DFT results

Formula; Space group; Theory; Result; experimental value
uranyl pyrovanadate; P2_1/c; r²SCAN; "ρ 5.18 g cm⁻³; E_compound − E_competing phases 12 meV/atom; energy of cohesion 6.33 eV per atom"; U2V2O11 (monoclinic): density = 5.54 g/cm³ (X-ray density)
cadmium orthogermanate; R-3; r²SCAN; "ρ 5.76 g cm⁻³; E_compound − E_competing phases 63 meV/atom; energy of cohesion 3.99 eV per atom"; Cd2GeO4 (olivine, Pnma): density = 6.4 g/cm³ (direct density measurement)
Cu2CdSiSe2S2; C2; r²SCAN; "ρ 4.92 g cm⁻³; E_compound − E_competing phases 12 meV/atom; energy of cohesion 3.61 eV per atom"; -
YAuTe2; P3m1; r2SCAN+rVV10; "ρ 7.40 g cm⁻³; E_compound − E_competing phases 120 meV/atom; energy of cohesion 4.24 eV per atom"; -
Hg27SeS26; F-43m; HSEsol; "ρ 7.74 g cm⁻³; E_compound − E_competing phases 1 meV/atom"; -
Mg8Sn8Sb15Se; C2; HSEsol; "ρ 4.73 g cm⁻³; E_compound − E_competing phases 74 meV/atom"; -
SrAlSnH; P3m1; r2SCAN+rVV10; "ρ 4.40 g cm⁻³; E_compound − E_competing phases -66 meV/atom; energy of cohesion 3.44 eV per atom"; -
BaCaPb; Pnma; r²SCAN; "ρ 5.47 g cm⁻³; E_compound − E_competing phases -54 meV/atom; energy of cohesion 3.10 eV per atom"; -
Al2Si2O7; C2/c; r²SCAN; "ρ 3.19 g cm⁻³; E_compound − E_competing phases 8 meV/atom; energy of cohesion 6.46 eV per atom"; Al2Si2O7 (metakaolinite): density = 2.6 g/cm³ (298 K)
Hg7Cd8ReTe8S8; P1; r2SCAN+rVV10; ρ 6.74 g cm⁻³; -
ScAl53N54; R3; r²SCAN; "ρ 3.28 g cm⁻³; E_compound − E_competing phases 12 meV/atom; energy of cohesion 5.82 eV per atom"; -
Sc2CdGe2; P4/mbm; r²SCAN; "ρ 5.96 g cm⁻³; E_compound − E_competing phases 32 meV/atom; energy of cohesion 4.06 eV per atom; density of states at the Fermi energy 0.33 per eV per atom"; -
CsNi2Se2; I4/mmm; r2SCAN+rVV10; "ρ 6.13 g cm⁻³; energy of cohesion 3.85 eV per atom; density of states at the Fermi energy 0.671 per eV per atom"; -
La3Rh4P4; Immm; r²SCAN; "ρ 7.72 g cm⁻³; E_compound − E_competing phases 16 meV/atom; energy of cohesion 5.62 eV per atom; density of states at the Fermi energy 0.38 per eV per atom"; -
Ca2Zn7; R-3m; r²SCAN; "ρ 5.56 g cm⁻³; E_compound − E_competing phases 6 meV/atom; energy of cohesion 1.88 eV per atom; density of states at the Fermi energy 0.31 per eV per atom"; -
Sr2F5; C2/m; r²SCAN; "ρ 3.87 g cm⁻³; E_compound − E_competing phases 33 meV/atom; energy of cohesion 4.75 eV per atom"; -